rev-vdW-DF2 predicts that the band of the rock of CH3 bonded to C (mixed with the rock of CH2 bonded to C and N; the lower in wavenumber of 2 such; 2 modes per cell) at the reacting site after the step N-H* + Hf(NEtMe)4 → N-Hf(NEtMe)3* + HNEtMe on (101̄0) face of AlN whose topmost Al atoms each carry one NH₂ and whose topmost N atoms each carry one H (computational cell 0.9 nm² in area) (remark: the product may have lower forms) has a harmonic wavenumber (intensity-weighted mean) of 767 cm-1. r2SCAN gives the P_S defect in zincblende ZnS [F4̄3m] (in the q = +3 charge state) (remark: such values missed their lab check, which had only other elements) an initial-state Zn 2p binding-energy shift from the perfect crystal (one atom 2.3 Å from the defect's centre) of 1.71 eV, an initial-state Zn 2p binding-energy shift from the perfect crystal (one atom 2.4 Å from the defect's centre) of 1.17 eV, an initial-state S 2p binding-energy shift from the perfect crystal (one atom 2.6 Å from the defect's centre) of 2.22 eV, an initial-state S 2p binding-energy shift from the perfect crystal (one atom 2.8 Å from the defect's centre) of 1.86 eV, an initial-state Zn 2p binding-energy shift from the perfect crystal (one atom 3.0 Å from the defect's centre) of 1.89 eV and an initial-state Zn 2p binding-energy shift from the perfect crystal (one atom 3.6 Å from the defect's centre) of 1.54 eV. r2SCAN gives an O atom (bonded to 2 Ga and 1 Zn at 1.80 to 2.12 Å) in amorphous Ga-Zn mixed oxide with a molar Ga-to-Zn ratio of 2:1 (pristine, quenched model 3) (remark: such values missed their lab check; a learned potential made the glass) a quadrupole coupling C_Q of ¹⁷O of 3.38 MHz and a field-gradient asymmetry η of 0.71. r²SCAN+rVV10//rev-vdW-DF2 predicts that Rh(CH₂CHCH₂)₂ adsorbed on Rh(111) with an N precoverage of 3.8 nm⁻² (slab area 1.57 × 10⁻¹⁴ cm² per cell) (remark: the same calculation in rev-vdW-DF2 missed its lab check on clean surfaces; the clean surface was searched harder than the layer; the slab's lower magnetic state isn't used; the clean surface's cell may differ in width) has a change in adsorption energy from the clean surface (positive if weaker) of 0.23 eV. r²SCAN+rVV10 predicts that a surface Pt atom (bonded to 9 Pt, and to N of the adsorbate; 0.2 Å above the adsorbate-free surface's top heavy atom; one of 2 alike) beside the adsorbed product of the step Ti(NMe2)4 → Ti(NMe2)3* + NMe2* on pristine Pt(111) (coverage 0.94 × 10¹⁴ cm⁻²) (remark: the program warned about the relaxation's electronic state; the product may have lower forms) has a shortest bond length Pt-Pt of 2.73 Å, a longest bond length Pt-Pt of 2.96 Å and a bond length Pt-N (to the adsorbate) of 2.18 Å. DD-r²SCAN gives interstitial F in bixbyite In2O3 [Ia-3] (net spin 1 μB at charge 0 and 0 μB at charge -1) (remark: one vibration describes it poorly; from an extrapolated curve; such barriers missed their lab check, and real ones can be far lower) a Marcus capture barrier (electron capture at charge 0) of 0.03 eV. RPBE//rev-vdW-DF2 predicts that the reaction Cu(hfac)2(g) + CH3CH(CH3)OH(g) → Cu(s) + 2 Hhfac(g) + CH3C(CH3)O(g) (Hhfac: hexafluoroacetylacetone (enol), hfac: hexafluoroacetylacetonate) (remark: this method missed its lab check, putting depositions too far uphill) has an electronic reaction energy of -0.40 eV, a reaction free energy with each gas at 1 bar (200 °C) of -1.47 eV, a reaction free energy with each gas at 1 bar (300 °C) of -1.67 eV and a reaction free energy with each gas at 1 bar (400 °C) of -1.87 eV. r²SCAN on r²SCAN+rVV10 geometries predicts that a Cl atom (bonded to Si) of intact adsorbed SiH2Cl2 on clean β-Si₃N₄(101̄0) slab (coverage 0.76 × 10¹⁴ cm⁻²) (remark: at best metastable, as a reacted form is lower) has a Bader charge of Cl (ground state) of -0.74 e, a Bader charge of Cl (with the core hole, counting its charge) of 0.04 e and an adsorbate's gain of Bader electrons with the core hole (which overstates the charge transfer) of 0.19. HSE06 ΔSCF on r²SCAN geometries gives the O atom (of those within 4 Å) whose 1s level changes most at an O vacancy (charge 0) in amorphous In-Ga-Zn-O (In:Ga:Zn = 2:1:2) (remark: not checked against measurements; a learned potential made the glass; some sites may ionize in a larger cell; some sites include a lasting rearrangement of the glass) a core-level O 1s binding-energy shift (relative to its element's mean in the defect-free film, mean over the 3 sites where it's bonded to 1 In and 2 Ga) of 0.05 eV. TASK on r²SCAN+rVV10 geometries gives a shorted capacitor of polar (Pca21) Hf0.5Zr0.5O2 (001) between W(110) electrodes (8 cation planes thick, ordered alloy, bcc W strained to fit the film, abrupt single-domain model, polarization counted from cubic fluorite, with Nb in place of the metal of the electrode's first plane at its top interface) (remark: not checked against measurements; such voltages were far off in lab checks, mostly with the wrong sign) a built-in voltage (top electron barrier minus bottom, at zero displacement field) of -0.59 V. r²SCAN on HSE06 geometries predicts that the (W_Hf + V_O) complex in monoclinic HfO₂ [P2₁/c] (charge +1, spin 1/2, on the O site with 4 Hf at a mean 2.20 Å, about C1 symmetry, nucleus: Hf with 7 O at 2.03 to 2.26 Å, 3.55 Å from the atom with the most spin) has a net spin on the atom (in its Voronoi cell) of 0.002 electrons. rev-vdW-DF2 gives an ordered monolayer of the amine C4H11N (R-NH2 → RNH2*, R = butyl) on bare Ag(111) (5.56 molecules per nm², 2 per cell) (remark: not every molecule is bonded to the surface) a number of gauche bonds in the tails of 0 per cell, a mean number of bonds to the surface of 0.5 per molecule and a bond length from the molecule's N to the surface's Ag of 2.41 Å. r²SCAN+rVV10 gives a C atom (in C5H7O2; bonded to H and 2 C, and to W of the surface) of the adsorbed product of the step Cu(acac)2 → Cu(acac)* + acac* on pristine W(110) (coverage 0.88 × 10¹⁴ cm⁻²) (remark: the product may have lower forms) a bond length C-H of 1.08 Å, a shortest bond length C-C of 1.42 Å, a longest bond length C-C of 1.47 Å, a bond length C-W (to the surface) of 2.41 Å and a height above the adsorbate-free surface's top heavy atom of 2.3 Å. PBEsol on HSE06 geometries gives Be on Ga's site next to a vacancy of As in zinc-blende GaAs [F-43m] (charge +1, spin 1/2, about Cs symmetry, nucleus: Ga with 4 As at 2.45 to 2.47 Å, 4.04 Å from the atom with the most spin) (remark: this charge is never the stable one) a net spin on the atom (in its Voronoi cell) of 0.017 electrons. r²SCAN+rVV10 gives the reaction Si-O + HBr → Si-Br + H-O of one molecule with one Si-O bond in amorphous HfSiO4 (at one 1.62 Å bond picked as typical, with the attacked Si bonded to 4 O, and the leaving O to 2 Si at an angle of 138° to the bond, at the transition state) (remark: a learned potential made the glass) a Bader charge of the attacked Si of 3.16 e, a Bader charge of the leaving O of -1.55 e, a Bader charge of the molecule's Br of -0.60 e and a Bader charge of the transferred H of 0.62 e. r²SCAN+rVV10 predicts that the reaction GeH3Cl(g) → GeH3* + Cl* (dissociative adsorption) at two bonded surface atoms (bare Ge and bare Ge) on otherwise H-terminated Ge(110) (slab model with a 1.36 nm² lateral cell) has a Ge-Ge distance at the transition state (a bond that the reaction forms) of 3.01 Å, a Cl-Ge distance at the transition state (a bond that the reaction forms) of 2.41 Å, a Ge-Cl distance at the transition state (a bond that the reaction breaks) of 2.44 Å and a lower bound on the transition state's imaginary frequency of 167 cm-1. RPBE on r²SCAN geometries gives Be diffusion via vacancies in AlOs [Pm3̄m] (substitutional on the Al site, paired with an Al vacancy, chemical potentials limited by the elemental phases or spontaneous vacancy formation, competing compounds neglected) (remark: the same calculation in r2SCAN missed its lab check; an upper bound; diffusion in real samples may be far faster) an activation energy of diffusion with equilibrium vacancies (Os-rich) of 5.37 eV and an activation energy of diffusion with equilibrium vacancies (Al-rich) of 6.10 eV. ωB97X-D3(BJ) gives the protonolysis reaction YCl₃(g) + N₂H₄(g) → Y(NH₂NH)Cl₂(g) + HCl(g) a Y-Cl distance (reacting bond in the first reactant) of 2.43 Å, a Y-Cl Mayer bond order (reacting bond in the first reactant) of 1.02, a Hirshfeld charge on the Y in the first reactant of 0.87 e, a H-N distance (reacting bond in the second reactant) of 1.02 Å and a H-N Mayer bond order (reacting bond in the second reactant) of 0.99. r²SCAN molecular dynamics predicts that one impact of a neutral 25 eV Ar atom on chlorine-terminated silicon (111) surface with one Cl on each topmost atom (impinging along the normal, aimed 0.1 Å from the highest Si, with the line 0.10 Å from an Cl atom 2.1 Å over the top and 0.10 Å from an Si atom in the top level, surface at 0 K, depths below the host's highest atom (above it negative)) (remark: one trajectory, not a mean) has a kinetic energy of the slab (at 1.2 fs) of 0.00 eV, a kinetic energy of the slab (at 7.1 fs) of 0.00 eV, a kinetic energy of the slab (at 13 fs) of 0.01 eV, a kinetic energy of the slab (at 19.3 fs) of 0.61 eV, a kinetic energy of the slab (at 24.1 fs) of 4.54 eV and a kinetic energy of the slab (at 39.1 fs) of 19.24 eV. r2SCAN predicts that the Geᵢ defect in MoN [Pnma] (remark: not checked against measurements; the perfect host can distort, which makes this less sure; it pushes an atom of N off its site) has a solution energy (against bulk Ge) of 7.44 eV. RPBE//rev-vdW-DF2 gives Ni(Me-amd) adsorbed on Si-terminated NiSi2(111) precovered with 5.2 Cl per nm² (1.15 nm² cell, Me-amd: N,N'-dimethylacetamidinate) (remark: the same calculation in rev-vdW-DF2 missed its lab check on clean surfaces) a formation energy (against Ni(s), CH4(g), NH3(g) and H2(g)) of 4.32 eV and a change in adsorption energy from the clean surface (positive if weaker) of 0.31 eV. rev-vdW-DF2 gives the band of the bend of OH bonded to two Al (the 3rd highest in wavenumber of 3 such; 4 modes per cell) at the reacting site after the step O-H* + O-MoF5* → (O)2MoF4* + HF (earlier: MoF6 binds at O-H and loses F as HF) on hydroxylated α-Al2O3(0001), with 15.3 bridging OH per nm² (1.4 nm² cell) (remark: such values missed their lab check in r2SCAN+rVV10; the product may have lower forms) a harmonic wavenumber (intensity-weighted mean) of 808 cm-1. HSE06-D3(BJ)//r²SCAN+rVV10 gives the reaction CH3* + H* → CH4(g) (recombinative desorption) at facing atoms of two dimer rows (Si-CH3 and Ge-H) on otherwise clean Si(001)-2×1 (simulation box cross-sectional area: 2.36 nm2) (remark: a bare dimer is flat rather than buckled in some state; its k-points omit Γ, so the gap may be too wide) a computed gap of the thin slab with its surface states (before the step) of 0.94 eV, a highest occupied level of the slab (before the step, relative to vacuum) of -5.24 eV, a lowest unoccupied level of the slab (before the step, relative to vacuum) of -4.30 eV, a computed gap of the thin slab with its surface states (at the transition state) of 0.80 eV, a computed gap of the thin slab with its surface states (after the step, with any gaseous product gone) of 0.95 eV and a highest occupied level of the slab (after the step, with any gaseous product gone, relative to vacuum) of -5.48 eV. r²SCAN on r²SCAN+rVV10 geometries predicts that the reaction Sn-O + HF → Sn-F + H-O of one molecule with one Sn-O bond in amorphous phase of ZnSnO₃ (for cleavage of one typical Sn–O bond of length 2.04 Å, Sn center bound to 6 O, departing O bound to 2 Sn and 1 Zn, angles at O of 127° and 128° to the bond) (remark: the same calculation in r2SCAN+rVV10 missed its lab check on reaction energies; a learned potential made the glass; other bonds change too; the search is unsure in glasses with a metal; the molecule falls apart with no barrier; the attacked bond doesn't fully break; includes a lasting rearrangement of the glass) has a reaction energy (from the free gas and the empty glass, negative if favourable) of 0.08 eV.